First-principles data

Fe<sub>7</sub>Si (space group Pm-3) | r²SCAN | cell volume per atom: 12 Å³ per atom
KLi2AgP2O7 (space group P21) | HSE | calculated bandgap: 5.0 eV